PbBiO$_{2}$I (I4mm, no. 107); HSE06 with spin-orbit coupling; E$_{g}$ (HSE06+SOC) 2.08 eV
Na$_{3}$HfNbSi$_{3}$O$_{12}$ (Cc, no. 9); r²SCAN; ΔE$_{f}$ -2.93 eV atom⁻¹